| crystal | case | method | remark | energy of the initial state relative to the neutral passivated site alone and HCl in the gas [eV] | reaction energy from separated reactants to separated products [eV] |
|---|---|---|---|---|---|
| dangling bond on an As atom bonded to one Al, one Ga and one In, near the interface of Al2O3 with As-terminated In0.5Ga0.5As(001) | 1.0 Å into the In0.5Ga0.5As from interface 2, the lower As-terminated (001) face of In0.5Ga0.5As against Al2O3, total charge 0, reaction: As-H + HCl → As-Cl + H2 | DFT (r2SCAN) | one path at one site in one model; an end point may not be fully relaxed; not checked against measurements | 1.36 | 0.21 |